DFT results

La4As3Se (space group P2/c, monoclinic), neutral vacancy on the Se sublattice (V_Se), pure-element reservoirs, 32-atom supercell | DFT-HSE06 (remark: doubtful: it includes the strain energy of another functional's geometry) | defect formation enthalpy ΔHf: 4.99 eV
CuZnRhO4 (space group Imma, orthorhombic), neutral vacancy on the Zn sublattice (V_Zn), pure-element reservoirs, 28-atom supercell | DFT-PBEsol | defect formation enthalpy ΔHf: 3.26 eV
Ta5Cu4Ge4 (space group P-1), neutral Ta-on-Cu antisite, 26-atom cell, from the pure elements | SevenNet-l3i5 (machine-learned potential) | defect formation enthalpy ΔHf: 0.83 eV
Mn2AgAl3 (space group P4/mmm, tetragonal), neutral antisite Al on the Mn sublattice (Al_Mn), pure-element reservoirs, 24-atom supercell | DFT-PBEsol | defect formation enthalpy ΔHf: 0.70 eV
La3Pt8Zn (space group Cm, monoclinic), neutral antisite Pt on the La sublattice (Pt_La) (next to 1 La, 12 Pt and 3 Zn), pure-element reservoirs, 36-atom supercell | DFT-HSE06 (remark: doubtful: it includes the strain energy of another functional's geometry) | defect formation enthalpy ΔHf: 2.90 eV
Co3Ni4Al7 (space group Pm, monoclinic), neutral vacancy on the Co sublattice (V_Co) (site 2 of 3), pure-element reservoirs, 28-atom supercell | DFT (LDA) (remark: doubtful: it includes the strain energy of another functional's geometry) | defect formation enthalpy ΔHf: 1.18 eV
KMg4Bi3 (space group P4/mmm), neutral Mg interstitial, 32-atom cell, from the pure elements | DFT-HSE06 (remark: doubtful: it includes the strain energy of another functional's geometry) | defect formation enthalpy ΔHf: 1.50 eV
SrRhGe2Si (space group I4mm, tetragonal), neutral vacancy on the Sr sublattice (V_Sr), pure-element reservoirs, 45-atom supercell | DFT-r2SCAN | defect formation enthalpy ΔHf: 3.95 eV
Ir8Pt (space group I4/mmm, tetragonal), neutral O interstitial (O_i), Ir-rich limit, 27-atom supercell | DFT-r2SCAN (remark: doubtful) | defect formation enthalpy ΔHf: 2.67 eV
Cd3Hg3SeTe5 (space group P1, triclinic), neutral vacancy on the Cd sublattice (V_Cd) (site 3 of 3), pure-element reservoirs, 24-atom supercell | DFT-r2SCAN | defect formation enthalpy ΔHf: 2.56 eV
Sn2Te3 (space group R-3m, rhombohedral), neutral B interstitial (B_i), Sn-rich limit, 35-atom supercell | DFT (LDA) (remark: doubtful: it includes the strain energy of another functional's geometry) | defect formation enthalpy ΔHf: 1.37 eV
Pd9AuSn2 (space group P4/mmm), neutral Au-on-Sn antisite, 24-atom cell, from the pure elements | rev-vdW-DF2 (remark: doubtful: it includes the strain energy of another functional's geometry) | defect formation enthalpy ΔHf: 0.90 eV
Ag12Zn3Al (space group P4/mmm), neutral C interstitial, 32-atom cell, from the pure elements | PET-OMAD-S (machine-learned potential) | defect formation enthalpy ΔHf: 3.60 eV
Cs3RbBr4 (space group I4/mmm), neutral O interstitial, 32-atom cell, from the pure elements | TM (remark: doubtful: it includes the strain energy of another functional's geometry) | defect formation enthalpy ΔHf: 0.93 eV
Ga3Al2P2As3 (space group Cm, monoclinic), neutral vacancy on the As sublattice (V_As) (next to 3 Al and 1 Ga), pure-element reservoirs, 30-atom supercell | r2SCAN+D4 | defect formation enthalpy ΔHf: 4.27 eV
La2Rh2Au (space group Cmmm, orthorhombic), neutral vacancy on the Au sublattice (V_Au), pure-element reservoirs, 25-atom supercell | AM05 (remark: doubtful: it includes the strain energy of another functional's geometry) | defect formation enthalpy ΔHf: 1.76 eV